crystal & method & remark & result \\
\hline
VB contact to Cd$_2$SeTe(001) & r2SCAN with HSE06 band edges & this method failed its lab check & electron barrier -0.10 eV; hole barrier 1.19 eV \\
F$\bar{4}$3m InP(110) on top of P$\bar{4}$m2 AlInAs$_2$(100) [zincblende (110)] & r2SCAN+rVV10 & - & work of separation 1.82 J/m²; shortest distance across 2.37 Å; interface dipole -0.10 eV \\
Fm$\bar{3}$m MgSe(100) on top of I$\bar{4}$2d CaGeN$_2$(001) & r2SCAN+rVV10 & - & work of separation 1.23 J/m²; shortest distance across 2.02 Å; interface dipole 0.33 eV \\
Pnma TiB(101) on top of Cmc2$_1$ Rb$_2$S$_3$(110) & r2SCAN+rVV10 & this method failed a lab check: work of separation & work of separation 3.48 J/m² \\
InAs/GaAsSb (93.75% Sb) heterojunction, strained to GaAs$_{0.0625}$Sb$_{0.9375}$ (001) & HSE06 + spin-orbit coupling & - & electron barrier from the first layer into the second 0.808 eV; hole barrier from the first layer into the second -0.550 eV; calculated first layer's gap 0.303 eV; calculated second layer's gap 0.561 eV \\
F$\bar{4}$3m SiC(110)/P$\bar{4}$3m Cu$_3$VS$_4$(110) & r2SCAN+rVV10 with HSE06 band edges & - & valence offset (film less substrate) -0.56 eV; conduction offset (film less substrate) -0.34 eV \\
P2$_1$/m MoTe$_2$(001) on top of F$\bar{4}$3m AlP(110) & r2SCAN+rVV10 & this method failed a lab check: work of separation & work of separation 0.25 J/m² \\
P6$_3$/mmc WSe$_2$(0001)/R$\bar{3}$m KLaS$_2$(0001) & r2SCAN+rVV10 with HSE06 band edges & - & valence offset (film less substrate) -0.67 eV; conduction offset (film less substrate) -2.70 eV \\
P6/mmm MgB$_2$(10$\bar{1}$1)/Pnma YScO$_3$(100) contact & r2SCAN+rVV10 with HSE06 band edges & this method failed a lab check: a barrier's change between two metals on one substrate & electron barrier 2.22 eV; hole barrier 4.08 eV \\
P63/mmc AuSn(10-10) on Fm-3m CrN(100) & r2SCAN+rVV10 & this method failed a lab check: work of separation & work of separation 1.13 J/m² \\
C2/m Pt$_3$Si(10$\bar{1}$) on top of P31c Si$_3$N$_4$(10$\bar{1}$0) & r2SCAN+rVV10 & this method failed a lab check: work of separation & work of separation 2.97 J/m² \\
R-3m Bi4Se3(0001) on R-3m PdCoO2(0001) & r2SCAN+rVV10 & - & work of separation 2.45 J/m²; shortest distance across 2.39 Å; contact potential 0.54 eV \\